Simulation summary

HfSiO4 (P-42_1m), (100) surface plane, 4.5 Å thick film by revTPSS -> ionization potential 8.1 eV
HfO2 (P4_2/nmc), (100) surface plane, 8.9 Å thick film by LDA -> ionization potential 5.4 eV
Ga2AlP3 (P3m1), (11-20) surface plane, 3.8 Å thick film by LDA -> ionization potential 5.9 eV
SnSSe (P3m1), nanosheet, 1-layer by optB88-vdW (remark: doubtful) -> ionization potential 6.6 eV